{"formula": "hexagonal La2O3", "sg": "P-3m1", "case": "C_O center, net charge -2, on the oxygen lattice site with 6 O–La bonds of 2.73 Å", "xc": "r²SCAN", "remark": "such values missed their lab check, which had only other elements", "La 3d ΔBE (initial state, defective minus perfect crystal, 6-atom average at 2.7 Å from the defect center) [eV]": -0.65}